Computed values

Within HSE06 hybrid DFT, a neutral S vacancy defect in rhombohedral Sc4SeS2 in R-3m (28-site supercell) is found to have an electronic density of states near the Fermi level (within about 0.4 eV) of 0.484 states/eV per atom.

trigonal Al2CuNiCo in P3m1 was studied in r2SCAN meta-GGA, where its electronic density of states near the Fermi level (within about 0.4 eV) equals 0.570 states/eV per atom.

triclinic Sn5TeSe5 in P-1 was studied in HSE06 hybrid DFT, where its electronic density of states near the Fermi level (within about 0.4 eV) equals 0.359 states/eV per atom.

Within DFT (PBEsol), Lu substituting for Sc in ScTiCu4Al2 in Fddd (1 in 4) is found to have an electronic density of states near the Fermi level (within about 0.4 eV) of 0.330 states/eV per atom.

A Co dopant on a Ni site in triclinic Ni4Ti5P4 in P-1 (1 in every 8 substituted) was studied in r2SCAN meta-GGA, where its electronic density of states near the Fermi level (within about 0.4 eV) equals 0.667 states/eV per atom.

A neutral Cu interstitial in Ta4CuTe4Se4 in I-4m2 (26-atom cell) was studied in DFT (PBEsol), where its electronic density of states near the Fermi level (within about 0.4 eV) equals 0.503 states/eV per atom.

Within MGGAC, a Hf dopant on an Al site (11-fold site) in trigonal Al3Cu2 in P-3m1 (1 in every 27 substituted) is found to have an electronic density of states near the Fermi level (within about 0.4 eV) of 0.260 states/eV per atom.

Within HSEsol, a neutral Ni vacancy defect (next to 6 Fe, 4 Ni and 2 Si) in monoclinic Ni6Fe5Si in C2/m (24-site supercell) is found to have an electronic density of states near the Fermi level (within about 0.4 eV) of 0.342 states/eV per atom, a degree of spin polarisation around EF of -34.99 %, a net magnetic moment of the simulation cell (spin only) of 37.2 Bohr magnetons and a maximum local spin moment of 3.276 Bohr magnetons.

A neutral Ge vacancy defect (next to 2 Ge, 4 Sc and 3 Y) in orthorhombic ScYGe2 in Pmc2_1 (32-site supercell) was studied in r2SCAN meta-GGA, where its electronic density of states near the Fermi level (within about 0.4 eV) equals 0.519 states/eV per atom.

Within r2SCAN+D4, a neutral La vacancy defect (18-fold site) in monoclinic Zn6Ag5La3 in C2/m (28-site supercell) is found to have an electronic density of states near the Fermi level (within about 0.4 eV) of 0.523 states/eV per atom.

Within r2SCAN meta-GGA, monoclinic Ge3SiC in Cm is found to have an electronic density of states near the Fermi level (within about 0.4 eV) of 0.042 states/eV per atom.

Within r2SCAN+SOC, a Ge dopant on a Ga site (site 3 of 3) in monoclinic Ga6Ni6Hf in C2/m (1 in every 12 substituted) is found to have an electronic density of states near the Fermi level (within about 0.4 eV) of 0.577 states/eV per atom.

tetragonal Pd5Fe3 in P4/mmm was studied in rev-vdW-DF2, where its electronic density of states near the Fermi level (within about 0.4 eV) equals 0.809 states/eV per atom, its degree of spin polarisation around EF equals -50.08 % and its maximum local spin moment equals 2.970 Bohr magnetons.

Within mTASK, a neutral Al-on-Pt antisite in BaPtAl6 in P4/mmm (32-atom cell) is found to have an electronic density of states near the Fermi level (within about 0.4 eV) of 0.216 states/eV per atom.

CrMn3Te8 in R-3m was studied in SOGGA, where its electronic density of states near the Fermi level (within about 0.4 eV) equals 0.493 states/eV per atom, its degree of spin polarisation around EF equals 24.68 % and its maximum local spin moment equals 3.239 Bohr magnetons.

Within DFT (PBEsol), a neutral native C interstitial in hexagonal ZrHfCS in P-6m2 (32-site supercell) is found to have an electronic density of states near the Fermi level (within about 0.4 eV) of 0.252 states/eV per atom.

Within r2SCAN+rVV10, orthorhombic CoFe7B4 in Amm2 is found to have an electronic density of states near the Fermi level (within about 0.4 eV) of 0.482 states/eV per atom, a degree of spin polarisation around EF of -46.47 % and a maximum local spin moment of 2.647 Bohr magnetons.

A neutral Mg antisite on the Ni site in monoclinic NiMg11Sr in C2/m (52-site supercell) was studied in HSE06 hybrid DFT, where its electronic density of states near the Fermi level (within about 0.4 eV) equals 0.443 states/eV per atom.

triclinic Pd8PtAs2 in P-1 was studied in TASK, where its electronic density of states near the Fermi level (within about 0.4 eV) equals 0.605 states/eV per atom.

Within r2SCAN meta-GGA, a Ru dopant on a Ge site in tetragonal Hf3Ge2 in P4/mbm (1 in every 12 substituted) is found to have an electronic density of states near the Fermi level (within about 0.4 eV) of 0.625 states/eV per atom.

Within DFT (PBEsol), a neutral Co-on-Ni antisite in Co5Ni2Al5 in C2 (36-atom cell) is found to have an electronic density of states near the Fermi level (within about 0.4 eV) of 0.942 states/eV per atom, a degree of spin polarisation around EF of -38.22 %, a net magnetic moment of the simulation cell (spin only) of 16.81 Bohr magnetons and a maximum local spin moment of 1.371 Bohr magnetons.

Within SG4, tetragonal Al6PtSr in P4/mmm is found to have an electronic density of states near the Fermi level (within about 0.4 eV) of 0.297 states/eV per atom.

A Sr dopant on a Ca site (15-fold site) in hexagonal Ni12Ca2P7 in P-6 (1 in every 4 substituted) was studied in rVV10, where its electronic density of states near the Fermi level (within about 0.4 eV) equals 0.562 states/eV per atom.

Cr substituting for Mn in LaMn2GeSi in I4mm (1 in 10) was studied in HSE06 hybrid DFT, where its electronic density of states near the Fermi level (within about 0.4 eV) equals 0.264 states/eV per atom, its degree of spin polarisation around EF equals -23.98 %, its net magnetic moment of the simulation cell (spin only) equals 41.57 Bohr magnetons and its maximum local spin moment equals 4.260 Bohr magnetons.